Computed values

Within SevenNet-l3i5 (machine-learned potential), In5Sn in R32 (remark: doubtful: it relaxed to a cell whose proportions differ from the given one's by over 8%) is found to have a V/N of 27.7 Å³/atom. Within GGA-PBEsol, Pd4Cd5 in I4/mmm is found to have a computed E_gap of 0.00 eV. N substituting for O in NaLiSeO4 in I-4 (6.25% N) was studied in GGA-PBEsol (remark: doubtful), where its computed widest band gap in the vicinity of the Fermi level equals 2.272 eV. Within r2SCAN+D3(BJ), the neutral Se(W) defect (next to 5 S and 1 Se) in TaW3S7Se in Pm (24-atom simulation cell) is found to have a mean density of states in a window of roughly ±0.4 eV centred on EF of 0.344 states/eV per atom. Y5RhPd4 in P4/mmm was studied in HSE (remark: doubtful: it includes the strain energy of another functional's geometry), where its E_f equals -1.03 eV/atom. Within TPSS, Os2SiGe in P2_1 (remark: doubtful) is found to have a directionally averaged hole effective mass (harmonic mean) of 1.209 m_e. Within WC, a (0 1 0) slab of Y2Se3 in C2/c (18.0 Å thin film) (remark: doubtful: it includes the strain energy of another functional's geometry) is found to have a specific surface energy of 0.48 J/m². Within r²SCAN, the neutral V(O) defect (site 2 of 2) in ScSi2TaO8 in I-4 (24-atom simulation cell) is found to have a maximum host-atom displacement of 0.224 Å. Within HSE, a (10-10) slab of Mo2C in P-31m (9.0 Å thin film) is found to have an E_vac − EF of 4.56 eV. In the lab, Mo2C (phase not stated) shows a work function of 4.74 eV. Within r²SCAN, the neutral I(i) defect in Zn3AsBr2I in Pm (pure-element reservoirs, 28-atom supercell) is found to have a formation energy E_f of 1.27 eV. Within r2SCAN+SOC, the Ba(La) defect in La2Pd4ZnAl3 in C222 (site fraction 1/8) is found to have a mean density of states in a window of roughly ±0.4 eV centred on EF of 0.633 states/eV per atom. Within MACE-MPA-0 (machine-learned potential), the Ti(Zr) defect in ZrS in I4_1md (site fraction 1/18) is found to have a substitution energy E_sub of 0.49 eV. Within GGA-PBEsol, a (11-20) slab of Ir3RhCo4 in R3m (6.6 Å thin film) is found to have a specific surface energy of 2.85 J/m². A (1 0 0) slab of Ag2Cu5 in I4/mmm (4.1 Å thin film) was studied in r²SCAN, where its E_vac − EF equals 4.19 eV. Within r2SCAN+D3(BJ)-ATM, Pd12Sn3Bi in P4/mmm is found to have a mean density of states in a window of roughly ±0.4 eV centred on EF of 0.285 states/eV per atom. A (11-20) slab of SnGeSeTe in R3m (6.3 Å thin film) was studied in r²SCAN, where its computed minimum direct band gap equals 1.089 eV. The neutral V(Ge) defect (site 3 of 9) in Ge9Si5 in Cm (42-atom simulation cell) was studied in vdW-DF3-opt2, where its computed occupied-unoccupied gap equals 0.000 eV. Within r²SCAN, a (10-10) slab of TiV2 in P6_3/mmc (8.7 Å thin film) is found to have a mean density of states in a window of roughly ±0.2 eV centred on EF of 1.409 states/eV per atom. Within MACE-MPA-0 (machine-learned potential), Pd20ZnCd3 in I4/mmm is found to have a bulk modulus K of 138 GPa. Ga2Al3BSb2As4 in Cm was studied in MACE-MPA-0 (machine-learned potential), where its E_f equals -0.14 eV/atom. La3GaO in C2/m was studied in DFT-LDA, where its mean density of states in a window of roughly ±0.4 eV centred on EF equals 0.917 states/eV per atom. Within HSE, a (10-10) slab of Hf6NiSe2 in P-62m (6.3 Å thin film) is found to have a computed E_gap of 0.00 eV. Within optB88-vdW, KAuBr3 in C2/m (remark: doubtful) is found to have a directionally averaged hole effective mass (harmonic mean) of 0.741 m_e. Within rev-vdW-DF2, the Pt(Pd) defect in PdCu2Sn2 in P-6m2 (site fraction 1/6) (remark: doubtful: it includes the strain energy of another functional's geometry) is found to have a substitution energy E_sub of 0.04 eV.